| Formula | Case | Functional | Remark | Hf-177 isotropic HFCC [MHz] | ¹⁷⁷Hf anisotropic hyperfine parameter b (A∥ = a + 2b) [MHz] |
|---|---|---|---|---|---|
| monoclinic hafnium oxide | Mg_Hf-Va_O, charge +1, spin 1/2, on the O site with 3 Hf at a mean 2.08 Å, about C1 symmetry, nucleus: Hf with 7 O at 2.02 to 2.24 Å, 2.18 Å from the atom with the most spin | DD-PBE0 on HSE06 geometries | this charge is never the stable one; the isotropic part lacks core polarization | -15.9 | -0.60 |